First-principles data

crystal & symmetry & case & method & remark & harmonic mean of the directional hole effective masses [m0] & E(ε) − E(0) [meV atom⁻¹] \\
\hline
ordered Hf$_{0.5}$Zr$_{0.5}$O$_2$ & P2$_1$, no. 4 & -3.6% equibiaxial strain in (001), other strain components zero & GGA-PBEsol & doubtful & 2.381 & 54.71 \\